DFT results

rev-vdW-DF2 predicts that CH2CHCC adsorbed on Ru(10-15) has a d_min(C–Ru), adsorbate C to surface Ru of 2.01 Å, a longest C–C bond in the adsorbed species of 1.44 Å and a max. C-H bond length (adsorbate) of 1.10 Å.

vdW-DF2 gives COS on an initially clean (110) surface of RuAl (undissociated, 1.00 molecules/nm²) (remark: at best metastable, as a reacted form is lower in r2SCAN+rVV10) a d_min(C_ads-Ru_surf) of 2.03 Å.